According to r2SCAN meta-GGA, a NiCu₄Al₂(112̄0) slab (R3m) (film 6.6 angstroms in thickness) has a density of states within about 0.2 eV of the Fermi level of 0.434 states/eV per atom.
According to HSE06 hybrid DFT, a ThPt₂B₂C(100) slab (I4/mmm) (film 5.7 angstroms in thickness) has a density of states within about 0.2 eV of the Fermi level of 0.393 states/eV per atom.